First-principles data

When AlF2 adsorbed on the Al/Ir termination of IrAl(110) is calculated with rev-vdW-DF2, the minimum adsorbate–surface Al–Ir distance is 2.53 Å, the nearest-neighbor distance from adsorbate Al to surface Al is 2.71 Å, the minimum adsorbate–surface F–Al distance is 1.92 Å and the longest Al-F bond length in the adsorbate is 1.81 Å.
We ran rev-vdW-DF2 on AlMeCl2 adsorbed on bare Ir(111) (intact molecule, surface coverage 0.98 nm^-2) and found that its shortest Al-Ir bond length between adsorbate and surface is 2.45 Å.